Computed values

We ran r2SCAN ΔSCF on a complex of a native carbon interstitial and silicon-site vanadium in 4H-carborundum (4H polytype, charge +3, on the Si site with 4 C at 1.88 to 1.89 Å, atom: V with 5 C at 1.85 to 2.10 Å and 3 Si at 2.45 to 2.55 Å, part of the defect) (remark: such values missed their lab check, which had only other elements) and found that its initial-state part of the V 2p shift (relative to vanadium (V, which isn't a vacancy) on Si's site at charge +1) is -0.04 eV.
We ran HSE06 ΔSCF on an As atom (bonded to 2 Ga at 2.42 to 2.54 Å, 1 Al at 2.51 Å and 1 In at 2.62 Å; 1.5 Å from the defect's centre; 0.7 Å into the In0.5Ga0.5As from the interface) at an As dangling bond (backed by two Ga and one In) with added F (charge -2; 0.7 Å into the amorphous Al2O3 from the interface) in a stack of Al$_2$O$_3$/In$_{0.5}$Ga$_{0.5}$As(110) stack (remark: atoms' shifts narrowly missed their lab check; one small model of the interface; the alloy is an ordered stand-in; the passivant doesn't stay bonded at the defect; the defect has rebonded away from its first site) and found that its core-level As 3d binding-energy shift (relative to the same atom without the defect) is -1.17 eV.